ωB97X-D3(BJ) predicts that the ligand redistribution AlF<sub>3</sub>(g) + Ga(CH<sub>3</sub>)<sub>3</sub>(g) → Al(CH<sub>3</sub>)F<sub>2</sub>(g) + Ga(CH<sub>3</sub>)<sub>2</sub>F(g) has a Al-F distance (reacting bond in the first reactant) of 1.64 Å, a Al-F Mayer bond order (reacting bond in the first reactant) of 1.15, a Hirshfeld charge on the Al in the first reactant of 0.86 e, a Ga-C distance (reacting bond in the second reactant) of 1.97 Å, a Ga-C Mayer bond order (reacting bond in the second reactant) of 1.03 and a Hirshfeld charge on the Ga in the second reactant of 0.52 e.